HSE06 on r²SCAN geometries gives Ge on Si's site at the Lomer edge dislocation in Si [Fd-3m] (Burgers vector 1/2⟨110⟩, line along ⟨110⟩, glide plane (001), core structure: 5/7 ring, one defect per 15.4 Å of line) (remark: the same calculation in r2SCAN missed its lab check; the crystal between the cell's cores is strongly sheared) a dislocation binding energy of the defect with charge 0, positive if attractive of 0.21 eV.

r²SCAN on PBEsol geometries predicts that Ag_Mo at the 1/2⟨111⟩ edge dislocation in molybdenum (Mo) [Im-3m] (Burgers vector b = 1/2⟨111⟩, ξ = ⟨112⟩, glide on (110), linear defect density of 1 per 7.7 Å) (remark: this method missed its lab check in other metals) has a segregation energy to the dislocation, sign chosen so that positive means attraction of 1.02 eV.

HSE06 on r²SCAN geometries predicts that fluorine interstitial at an a-type edge dislocation threading along [0001] in gallium nitride (GaN) [P63mc] (Burgers vector 1/3⟨11-20⟩, line along [0001], glide plane (1-100), core structure: 5/7 ring, one defect per 10.4 Å of line) (remark: the same calculation in r2SCAN missed its lab check in Si) has a defect–dislocation interaction energy, attraction counted as positive, Fermi energy 1.6 eV above the valence band edge of 4.38 eV and a defect–dislocation interaction energy, attraction counted as positive, Fermi energy 2.8 eV above the valence band edge of 3.15 eV.

r²SCAN gives C-site F at the C-core 30° partial (Shockley type, basal plane) in silicon carbide (SiC) [P63mc] (4H polytype, Burgers vector 1/3⟨1-100⟩, line along ⟨11-20⟩, glide plane (0001), core structure: glide set, with its core atoms paired along the line, one defect per 12.3 Å of line) (remark: this method missed its lab check in Si) a defect–dislocation interaction energy, attraction counted as positive, Fermi energy 0.44 eV above the valence band edge of 3.13 eV and a defect–dislocation interaction energy, attraction counted as positive, Fermi energy 1.85 eV above the valence band edge of 4.30 eV.

r²SCAN predicts that C on Ga's site at the As core of the 90° Shockley partial in GaAs [F-43m] (Burgers vector 1/6⟨112⟩, line along ⟨110⟩, glide plane (111), core structure: glide set, with the double-period reconstruction, one defect per 16.0 Å of line) (remark: this method missed its lab check in Si; the core shifts or is rebuilt, so it depends on the defects' spacing; includes the potential of a charged line, which depends on the cell) has a defect–dislocation interaction energy, attraction counted as positive, Fermi energy 0.2 eV above the valence band edge of 0.42 eV and a defect–dislocation interaction energy, attraction counted as positive, Fermi energy 0.82 eV above the valence band edge of 2.15 eV.

HSE06 on r²SCAN geometries predicts that substitutional B on the Ge site at the 30° Shockley partial dislocation in germanium (Ge) [Fd-3m] (Burgers vector 1/6⟨112⟩, line along ⟨110⟩, glide plane (111), core structure: glide set, with its core atoms paired along the line, one defect per 16.1 Å of line) (remark: the same calculation in r2SCAN missed its lab check in Si; an electronic state is unsure) has a dislocation binding energy of the defect with charge -1, positive if attractive of 0.25 eV.